* δ-Al₃Ni₂ in P3̄m1, Sc_Al center (6-fold site), 1 in 18: rev-vdW-DF2 (remark: doubtful: it includes the strain energy of another functional's geometry) energy of substitution 0.71 eV
* C15 TiCo2 in Fd-3m, Na substituting for Ti, 1 in 8: r2SCAN meta-GGA energy of substitution 3.00 eV
* Zr₅In intermetallic in P6̄2m, Hf_Zr center (next to 2 In and 10 Zr), 1 in 30: DFT (PBEsol) energy of substitution 0.06 eV
* zirconium nickel boride (ZrNiB₄) in Cmmm, Pt_Ni center, 1 in 4: r2SCAN meta-GGA energy of substitution 1.03 eV
* C15 NbCo2 in Fd-3m, Pb substituting for Co, 1 in 16: r2SCAN-L (remark: doubtful: it includes the strain energy of another functional's geometry) energy of substitution 2.20 eV
* benitoite-type BaSi₄O₉, In_Si center (6-fold site), 1 in 8: DFT (PBEsol) energy of substitution 5.83 eV
* titanium tantalum vanadium germanide (TiTaV₂Ge₂) in P4mm, Sc_Ta center, 1 in 4: MS-B86bl (remark: doubtful: it includes the strain energy of another functional's geometry) energy of substitution -0.60 eV
* InGa4Al3As8 in Pm, Fe substituting for Ga (site 4 of 4), 1 in 16: r2SCAN meta-GGA energy of substitution 1.61 eV